DFT results

* Ge₃La₂SnZn₄ (P4̄m2), neutral tin antisite on the germanium site (4-fold site), 30 atoms per supercell, pure elements as reference: PBEsol formation energy 0.19 eV
* InAl2As2Sb (I-4m2), (100) surface, 10.6 Å film: PBEsol surface energy 0.64 J/m2
* (100) palladium(IV) fluoride surface (Fdd2), 6.9 Å thin film: HSE06 ionization potential 10.34 eV
* HgSSe₂Zn₂ (Cm): HISS electron effective mass 0.13 m_e
* (101) RhW surface (P4/mmm), 11.2 Å thin film: r²SCAN work function 5.17 eV
* Sb₄Sc₅Se (Immm): SOGGA (remark: doubtful: it includes the strain energy of another functional's geometry) formation energy -1.09 eV/atom
* AlCTi₃ (R3̄m), aluminum-site rhenium, 1 out of 7: PBEsol substitution energy 1.16 eV
* F₂LiMn₃S₄ (P3̄m1), sulfur-site selenium (3-fold site), 1 out of 12: mBEEF density of states within about 0.4 eV of the Fermi level 0.236 states/eV per atom, spin polarisation near the Fermi level 95.23 %, net spin moment of the cell 36 μB, largest spin moment on one atom 4.372 μB
* La₂Mo₂O₇ (I4₁/amd), oxygen-site nitrogen (next to 4 La), 1 out of 28: HSE06 (remark: doubtful: the cells may differ in a second way, such as a distortion that only some of them made, so their differences needn't come from the stated change) density of states within about 0.4 eV of the Fermi level 0.109 states/eV per atom, largest spin moment on one atom 1.378 μB
* (001) lutetium dodecaboride surface (Fm3̄m), 3.7 Å thin film: HSE06 work function 6.01 eV [experiment: LuB12 (phase not stated): work function = 4.3 eV (compact sample, effective value at 1900 K, thermionic emission)]
* GaO₅SrTa (C2/c): HSE06 theoretical band gap 5.27 eV
* NScTi (Pnma): TM density of states within about 0.4 eV of the Fermi level 0.759 states/eV per atom